Pb5SnS4Se2 (C2/m) (+3% uniaxial strain along [010], other dimensions held) was studied in PET-OMAD-S (machine-learned potential), where its energy relative to the unstrained cell equals 6.002 meV/atom and its uniaxial stress, positive in tension equals 2.352 GPa.

Sr2TiTaO6 (No. 123) (+2.25% shear deformation between [110] and [001]) was studied in PET-OMat-S (machine-learned potential), where its energy relative to the unstrained cell equals 1.585 meV/atom and its shear stress equals 1.730 GPa.

Within LDA, rock-salt indium nitride ((001)-plane biaxial strain: -0.75%) is found to have an energy relative to the unstrained cell of 1.423 meV/atom and a mean in-plane stress, positive in tension of -2.546 GPa.

niobium pentoxide (Nb2O5) (No. 55) ((001)-plane biaxial strain: +0.75%) was studied in r2SCAN, where its energy relative to the unstrained cell equals 0.636 meV/atom and its mean in-plane stress, positive in tension equals 0.807 GPa.

Within PBE+D3, a freestanding sheet of bismuth tellurochloride (BiTeCl) (uniaxially strained by -0.8% along a shortest lattice vector) is found to have an energy relative to the unstrained cell of 0.289 meV/atom and a uniaxial stress, positive in tension of -0.221 N/m.

Within PET-OMAD-S (machine-learned potential), a freestanding sheet of Pt3S3Te2Se (in-plane strain: -1%, biaxial) is found to have an energy relative to the unstrained cell of 1.732 meV/atom and a mean in-plane stress, positive in tension of -0.708 N/m.

Within PBE, Al2NP (P3m1) (-1.2% uniaxial strain along [1-100]) is found to have an energy relative to the unstrained cell of 1.072 meV/atom and a uniaxial stress, positive in tension of -1.888 GPa.

CoPd (P-6m2) (-0.75% uniaxial strain along [0001]) was studied in MACE-MPA-0 (machine-learned potential), where its energy relative to the unstrained cell equals 0.668 meV/atom and its uniaxial stress, positive in tension equals -2.126 GPa.